We ran r²SCAN+rVV10 on the reaction MoO2(acac)2 → C10H13MoO6* + H* (by C-H scission, on the surface's metal atoms; MoO2(acac)2 = bis(acetylacetonato)dioxomolybdenum) at a full inhibitor layer of butanethiol (bound by BuSH → C4H9S* + ½ H2; 5.6 per nm²) on clean TiN(100) (slab cell with a surface area of 1.78 nm²) (remark: not checked against measurements; from a constrained structure, not a true saddle; the reference layer relaxed to a lower form) and found that its transition-state energy relative to the separated reactants is 3.54 eV and its shift of the transition-state energy by the inhibitor, inhibited less uninhibited surface, each at its best site is 7.86 eV.
When HfCl4 adsorbed on a full inhibitor layer of (dimethylamino)trimethylsilane (bound by SiMe3(NMe2) → SiC5H14N* + ½ H2; 2.2 per nm²), less one molecule per cell, on bare Ru(10-10) (0.92 nm² cell, gas at 10 Pa) is calculated with transition-state theory on r²SCAN+rVV10 (remark: not checked against measurements; r2SCAN+rVV10's magnetism here may be an artefact; with estimated vibrations), the lg θeq for molecular adsorption at 250 °C, with no reactions considered is 0.0.
We ran ωB97M-V//r²SCAN+rVV10 on the reaction O-H* + Ir(MeCp)(chd) → O-Ir(MeCp)(chd·H)* (Ir(MeCp)(chd) = (1,3-cyclohexadiene)(methylcyclopentadienyl)iridium) on methylated amorphous SiO2 (a model of SiOCH), with 2.8 Si-CH3 and 1.4 OH per nm² (1.45 nm² cell) (remark: not checked against measurements; one patch of a glass that a learned potential made; the slab may have a lower form) and found that its E(adsorbed products) − E(separated reactants) is -0.57 eV.
When the reaction O-H* + HfCp(NMe2)3 → O-Hf(NMe2)3* + CpH (HfCp(NMe2)3 = (cyclopentadienyl)tris(dimethylamido)hafnium) on hydroxylated m-HfO2(-111) (2.3 terminal OH/nm², 2.3 bridging OH/nm²) (at a gas pressure of 10 Pa, in a 1.31 nm² simulation cell) is calculated with transition-state theory on rev-vdW-DF2//r²SCAN+rVV10 (remark: this method missed its lab check on sticking probabilities; a lower path may exist; with estimated vibrations), the log10 of the forward rate constant from the adsorbed state (s⁻¹) at 250 °C is 5.4.
We ran r²SCAN+rVV10 on HfCl4 adsorbed on a full inhibitor layer of (3-aminopropyl)triethoxysilane (bound by APTES → SiC7H18NO2* + C2H5O*; 1.3 per nm²) on clean (110) facet of W (slab cell with a surface area of 1.48 nm²) (remark: not checked against measurements; the adsorbed precursor has a lower state, perhaps behind a barrier; the reference layer relaxed to a lower form) and found that its adsorption energy of the intact molecule, negative when bound is -0.50 eV.
When the reaction Ru(EtCp)2 → C14H17Ru* + H* (by C-H scission; Ru(EtCp)2 = bis(ethylcyclopentadienyl)ruthenium) at a full inhibitor layer of aniline (bound by aniline → C6H6N* + ½ H2; 3.9 per nm²), less one molecule per cell, on clean (100) facet of Cu (at a gas pressure of 10 Pa, in a 1.01 nm² simulation cell) is calculated with transition-state theory on r²SCAN+rVV10 (remark: not checked against measurements; the inhibitors move aside, over an unknown barrier; with estimated vibrations), the common logarithm of the rate coefficient for the reverse process (per second) at 250 °C is 5.3 and the log10 of the fraction of impinging molecules that react at 250 °C is -10.0.